Simulation summary

Task: estimate the ωB97X-D3(BJ) result for gaseous HfH(NMe2)⁺ (doublet, cation of: (dimethylamido)hydridohafnium).
Answer: r(Hf-H) (center to ligand) 1.812 Å, distance between the hafnium and nitrogen atoms 1.922 Å and angle subtended at Hf by H and N 106 deg

Task: estimate the ωB97X-D3(BJ) result for gaseous HfHF2⁻ (singlet, anion of: difluorohydridohafnium).
Answer: distance between the hafnium and hydrogen atoms 1.929 Å, r(Hf-F) (center to ligand) 1.946 Å, angle between two Hf–F bonds 123 deg and angle subtended at Hf by F and H 118 deg

Task: estimate the ωB97X-D3(BJ) result for the bimolecular gas-phase exchange HfCl4 + SiH(CH3)3 → HfHCl3 + SiCl(CH3)3.
Answer: distance between the newly bonded Hf and H atoms in the first product 1.83 Å, first-product Mayer bond order for the newly created Hf–H bond 0.98, Hirshfeld charge q(Hf) in the first product 0.66 e, Si-Cl distance (new bond, second product) 2.08 Å, Si-Cl Mayer BO (bond formed, product 2) 1.09 and Hirshfeld charge of the silicon atom in the second product 0.39 e

Task: estimate the PBE0-D3(BJ) result for gaseous HfH3.
Answer: Hf-H bond length (central atom to ligand) 1.845 Å, IAO charge on the central Hf 1.09 e and q_Bader(Hf), central atom 1.76 e